DFT results

monoclinic CoRh$_2$S$_4$ [#12] was studied in r2SCAN+rVV10, where its mean atomic volume equals 15.0 Å³/atom.
cubic Ba$_2$LuNbO$_6$ [#225] was studied in DFT-r2SCAN, where its bulk modulus B$_0$ equals 154 GPa.
The (0001) face of rhombohedral CdAl$_2$O$_4$ [#166] was studied in the study of adsorption in HSE06 (starting from r2SCAN's structures), where its hydrogen adsorption energy calculated with the HSE06 hybrid functional equals 1.52 eV.
Within DFT-PBEsol, Ta2SbO6F3 [I222] is found to have a fractional area of the dominant set of symmetry-equivalent faces on the Wulff polyhedron of 56 % and an equilibrium morphology flatness of 1.03.
Within DFT-r2SCAN, the (110) face of orthorhombic ZnBeSe$_2$ [#26] is found to have a surface energy γ of 0.40 J/m^2.
trigonal Hf$_3$Au$_2$N$_2$ [#156] was studied in DFT-r2SCAN, where its net magnetization equals 0.00 Bohr magnetons per atom.
Within DFT-r2SCAN, Ba2ScIrO3 [Cmcm] is found to have a mean atomic volume of 18.8 Å³/atom.
Within DFT-HSE06, YBiAl2O6 [R3] is found to have a theoretical E$_g$ (direct) of 4.24 eV and a theoretical E$_g$^SOC of 3.69 eV.
triclinic Ag$_{15}$MgSiP$_{15}$N$_{32}$ [#1] was studied in r2SCANh, where its net magnetization equals 0.00 Bohr magnetons per atom.
Within evGW0 from r2SCAN, monoclinic Cu$_3$Zn$_2$SbO$_6$ [#12] is found to have an E$_g$^dir (evGW₀) of 1.97 eV.
monoclinic Bi$_2$TiO$_5$ [#8] was studied in DFT-HSE06, where its theoretical energy band gap equals 3.90 eV.
Within DFT-HSE06, orthorhombic KB$_4$CN$_3$ [#25] is found to have a theoretical E$_g$ (direct) of 2.86 eV.
The (001) face of tetragonal Zr$_{30}$Ag$_5$In$_{12}$Ga [#97] was studied in DFT-PBEsol, where its surface energy γ equals 1.55 J/m^2.
Within r2SCAN+U, TiSnO3 [I4/m] is found to have a theoretical E$_g$ (direct) of 1.71 eV.
Ca2SiB2O7 [P-421m] was studied in DFT-r2SCAN, where its bulk modulus B$_0$ equals 155 GPa.
rhombohedral PtZr$_8$As$_4$Te$_8$ [#166] was studied in DFT-r2SCAN, where its shear modulus equals 36 GPa and its modulus of elasticity in tension equals 91 GPa.